Computed values

crystal; space group; functional; calculated VBM–CBM gap [eV]
Ba2Zn3AlSn4; P-4m2, no. 115; r2SCAN; 0.00
ordered TiTe0.5Se1.5; Pm, no. 6; HSE06; 0.00
La6Ge2VS14; P3, no. 143; HSE06; 2.22
BaTiRuO6; P312, no. 149; HSE06; 1.60
BiFeIrO6; P-31c, no. 163; HSE06; 0.00
TlFe2AuBr8; P-1, no. 2; HSE06; 2.51
Y8As3PSe3; R-3m, no. 166; r²SCAN+rVV10; 0.00
lacunar spinel AlMo4S8; F-43m, no. 216; HSE06; 1.00